r2SCAN molecular dynamics gives the recoil ejection of HfCl from the surface of rearranged form of bare monoclinic HfO2(001), then modified (added HCl: 0.9 per nm²) (outward-normal kick to the whole HfCl group incl. shared ligands, 5 Hf-O and 1 Cl-Hf bonds to the surface, Hf 1.97 Å below the highest atom, 1.06 nm² cell, 0 K, one trajectory, 18.75 eV recoil, departing fragment = kicked atoms plus ligands that stayed on them, minus any that broke away) a kinetic energy of the departing fragment along the normal (at 13.3 fs) of 17.02 eV, a kinetic energy of the departing fragment along the normal (at 26.8 fs) of 14.63 eV, a kinetic energy of the departing fragment along the normal (at 40.3 fs) of 12.74 eV, a kinetic energy of the departing fragment along the normal (at 55.3 fs) of 11.28 eV, a kinetic energy of the departing fragment along the normal (at 71.8 fs) of 9.35 eV and a kinetic energy of the departing fragment along the normal (at 91.3 fs) of 6.45 eV.